Simulation summary

[DD-RSH-CAM] ScAl7N8 [Cm], interstitial Ti, an ordered alloy (remark: a lower state may be missing; this method missed its lab check): upper limit of the stable charge-state range = 4 e
[HSE06 ΔSCF] HfO2 on Si(001), O atom (bonded to 3 Hf at 2.01 to 2.13 Å; 0.1 Å from the defect's centre; 4.3 Å into the amorphous HfO2 from the interface) at an O vacancy (charge +2; 4.2 Å into the amorphous HfO2 from the interface) in a stack (remark: atoms' shifts narrowly missed their lab check; one small model of the interface; includes a wider rearrangement of the stack; atoms move off their sites; the defect has rebonded away from its first site; not converged with the cell's size): O 1s CLS vs. the same atom with the defect absent = 0.44 eV
[ωB97X-D3(BJ)] pre-reaction complex of the gas-phase ligand exchange Co(CH2CHCH2)(CO)3 + Al(CH3)2Cl → CoCl(CO)3 + Al(CH2CHCH2)(CH3)2, singlet: entropy relative to the separated reactants at 298 K and 1 bar = -192.4 J/(mol K), length of the additional Co-Al bond between the two reactants = 2.78 Å, Mayer bond order for the additional inter-reactant Co-Al bond = 0.24, Hirshfeld charge of the first reactant fragment = 0.29 e
[r²SCAN ΔSCF on r²SCAN+rVV10 geometries] clean amorphous Al2O3 surface, surface Al atom (bonded to 3 O; 0.5 Å below the surface's top heavy atom) (remark: one small patch, and a learned potential made the glass): Al 2p3/2 core-level shift with respect to the substrate line = -0.04 eV, Al 2p3/2 XPS shift due to initial-state effects, measured from the substrate's own peak = -0.52 eV, final-state component of the Al 2p3/2 CLS (referenced to the substrate line) = 0.48 eV
[rev-vdW-DF2] β-Si3N4(0001) with NH2 and NH coverages of 6.0 and 6.0 nm⁻², band of the bend of NH bonded to two Si (the higher in wavenumber of 2 such; 2 modes per cell) at the reacting site before the step N-H* + MoF6 → N-MoF5* + HF, 1.5 nm² cell (remark: such values missed their lab check in r2SCAN+rVV10): intensity-weighted band center in the harmonic approximation = 1192 cm-1
[RPBE on r²SCAN geometries] Nb2N [P-31m], W migration by the vacancy mechanism, on Nb's site, paired with a vacancy of Nb (remark: the same calculation in r2SCAN missed its lab check): diffusion activation energy at constant vacancy concentration = 3.25 eV
[DFT (PBEsol)] CaHfO3 crystallized in a perovskite lattice, (001) film at -2% biaxial strain, space group P21/m (remark: not checked against measurements): strain-induced energy change ΔE from the zero-stress state = 54.4 meV per formula unit, average in-plane normal stress (positive in tension) = -7.1 GPa
[transition-state theory on optB88-vdW//r²SCAN+rVV10] amorphous SiO2 film surface with an areal OH density of 4.1/nm², MoO2Cl2 adsorbed on a full inhibitor layer of butanoic acid (bound by nPrCOOH + OH* → C4H7O2* + H2O; 3.4 per nm²), 1.45 nm² cell (remark: not checked against measurements; one patch of a glass that a learned potential made; the slab has a lower form; with estimated vibrations): Arrhenius E_des for intact molecular desorption at 400 °C = 0.88 eV, log10 of the rate constant for non-dissociative desorption in s⁻¹ at 250 °C = 9.5, log10 of the rate constant for non-dissociative desorption in s⁻¹ at 400 °C = 11.4, log10 of the rate constant for non-dissociative desorption in s⁻¹ at 550 °C = 12.6
[transition-state theory on optB88-vdW//r²SCAN+rVV10] clean (100) surface of TiN, RuO4 adsorbed on a full inhibitor layer of butanal (bound by butanal → C4H7O* + ½ H2; 5.6 per nm²), 1.78 nm² cell, gas at 10 Pa (remark: not checked against measurements; each molecule is taken to wait as the bound ion; the adsorbed precursor is ionized, so this holds only at about one per cell; with estimated vibrations): log10 of the equilibrium fractional coverage of the molecular (non-dissociated) precursor state at 250 °C, ignoring its reactions = -1.6
[DFT (PBEsol)] Σ11 (332)[1-10] symmetric tilt grain boundary in rock-salt MgO (remark: from thin grains and few k-points, so it can be tenths of an eV off; the two grains' band edges are offset, which narrows the gap): position of the highest occupied level relative to the bulk valence band edge = 0.80 eV, lowest unoccupied level with respect to the bulk conduction band bottom = -1.00 eV
[ωB97M-V/C-PCM//B3LYP-D4] neutral hydrolysis of the Si–C bond of the SiC or SiCO model cluster Si(OH)2F-CH2SiH3 in water, 3 further explicit waters, in pure water, associative path (remark: this method missed its lab check): Gibbs free energy of activation ΔG‡ at 25 °C for the greatest climb from the reactants or any previously reached minimum = 176.5 kJ mol⁻¹, common logarithm of the transition-state theory (TST) rate per bond per second in pure water at 25 °C = -18.1
[rev-vdW-DF2] Al(acac)(CH3)2 adsorbed on Mo(321), acac: acetylacetonate (remark: some starts fell apart, so it may be short-lived): d_min(Al–Mo), adsorbate Al to surface Mo = 2.78 Å, d_min(C–Mo), adsorbate C to surface Mo = 2.29 Å, d_min(O–Mo), adsorbate O to surface Mo = 2.07 Å, length of the longest Al-C bond within the adsorbed species = 2.20 Å, longest C-C bond length in the adsorbate = 1.51 Å, length of the longest C-O bond within the adsorbed species = 1.41 Å